Relaxed structures from a DFT study of interstitial Mn in InAl7N8 (Cm)

They can include metastable forms and reference structures, such as a clean host or a free molecule. Learned potentials proposed many of the starting structures, and made any amorphous part.

A periodic cell (Al28In4MnN32, charge -1, atomic moments summing to 3.6 μB), relaxed in DD-RSH-CAM with forces of up to 0.12 eV/Å left:
65
Lattice="-5.0701 6.3149 5.4776 5.0701 6.3149 -5.4776 -5.1002 6.3149 -5.4806" pbc="T T T"
Al -0.005 11.065 -8.307
N -0.545 9.444 -7.583
Al -2.37 9.444 -7.511
Al 2.468 9.444 -7.384
Al -2.516 12.584 -7.282
N -0.604 12.565 -7.269
Al -2.65 15.759 -7.252
In -5.043 6.581 -5.533
N -2.599 9.444 -5.514
In -0.124 9.444 -5.536
In -5.045 12.31 -5.533
Al -5.12 15.759 -5.454
N 2.125 9.444 -5.425
N -2.908 12.612 -5.448
Al -0.079 12.627 -5.447
N -3.17 15.759 -5.421
N -5.691 14.195 -4.579
N -5.69 17.324 -4.579
Al -2.464 7.847 -4.537
Al -2.463 11.041 -4.536
Al -2.542 14.182 -4.527
N -0.545 7.738 -4.433
Al 2.229 7.709 -4.404
N -0.544 11.149 -4.433
N -6.126 7.808 -4.194
N -6.123 11.077 -4.197
N 1.969 4.735 -2.797
N -3.236 7.89 -2.759
N -3.236 10.998 -2.759
Al -5.075 14.138 -2.829
N -3.204 4.719 -2.739
Al -0.034 4.772 -2.726
Al -5.162 7.865 -2.653
Al -5.162 11.022 -2.654
N -3.204 14.169 -2.739
N 1.784 7.835 -2.578
Al -0.084 7.854 -2.642
Al -0.083 11.034 -2.642
N -0.748 3.129 -2.023
N -0.799 6.307 -1.967
N -0.8 12.58 -1.966
N -5.817 9.444 -1.884
Al -2.55 9.444 -1.855
Al -2.649 6.297 -1.847
N -0.652 9.444 -1.811
Al -7.587 12.618 -1.805
N -5.674 12.637 -1.793
Al -2.649 12.591 -1.847
Mn 0.738 3.127 -0.813
N -3.234 6.338 -0.019
N -2.937 9.444 -0.019
N -3.236 12.549 -0.019
N -7.976 12.59 0.029
Al -5.15 12.575 0.03
In -5.04 9.444 0.059
Al -1.07 3.127 0.497
Al -2.465 7.844 0.874
Al -2.464 11.044 0.873
N -5.739 7.756 1.01
Al -7.612 11.021 0.95
N -5.739 11.131 1.01
Al -2.84 4.863 1.073
N -3.101 7.839 2.681
Al -5.104 7.8 2.753
N -3.285 4.738 2.899

A periodic cell (Al28In4MnN32, charge -2, atomic moments summing to 1.8 μB), relaxed in DD-RSH-CAM with forces of up to 0.18 eV/Å left:
65
Lattice="-5.0701 6.3149 5.4776 5.0701 6.3149 -5.4776 -5.1002 6.3149 -5.4806" pbc="T T T"
Al -0.018 11.067 -8.321
N -0.56 9.445 -7.599
Al -2.398 9.448 -7.535
Al 2.474 9.444 -7.367
Al -2.517 12.581 -7.29
N -0.601 12.565 -7.26
Al -2.651 15.76 -7.247
In -0.132 9.443 -5.555
N -2.602 9.442 -5.533
Al -5.106 15.758 -5.463
N 2.122 9.445 -5.41
N -2.885 12.617 -5.445
Al -0.085 12.629 -5.436
N -3.157 15.758 -5.415
N -5.666 14.184 -4.606
N -5.665 17.334 -4.607
Al -2.471 7.851 -4.545
Al -2.473 11.035 -4.546
Al -2.53 14.181 -4.515
N -0.547 7.746 -4.435
Al 2.214 7.715 -4.401
N -0.549 11.14 -4.435
N -6.161 7.781 -4.157
N -6.163 11.11 -4.156
N 2.018 4.755 -2.85
N -3.245 7.892 -2.763
N -3.247 10.995 -2.764
Al -5.089 14.137 -2.842
N -3.218 4.713 -2.739
Al -0.002 4.756 -2.674
N -3.219 14.175 -2.739
N 1.771 7.841 -2.567
Al -5.169 7.863 -2.646
Al -0.094 7.852 -2.641
Al -5.17 11.026 -2.645
Al -0.095 11.034 -2.641
N -0.766 3.127 -2.017
N -0.826 6.317 -1.98
N -0.827 12.569 -1.98
Al -2.663 6.29 -1.856
N -5.814 9.444 -1.867
Al -2.556 9.444 -1.865
Al -2.663 12.597 -1.857
N -0.66 9.443 -1.816
Al -7.587 12.624 -1.811
N -5.671 12.639 -1.782
Mn 0.726 3.12 -0.794
In 0.062 0.319 -0.073
In 0.061 5.937 -0.073
N -3.243 6.334 -0.031
N -2.925 9.444 -0.032
N -7.953 12.583 0.034
Al -5.155 12.572 0.042
N -3.242 12.556 -0.033
In -5.028 9.443 0.085
Al -1.026 3.131 0.547
Al -2.438 7.831 0.846
Al -2.436 11.059 0.843
N -5.724 7.756 1.035
Al -7.599 11.02 0.963
N -5.723 11.13 1.037
Al -2.857 4.859 1.077
N -3.055 7.823 2.633
Al -5.076 7.813 2.801
N -3.3 4.734 2.911
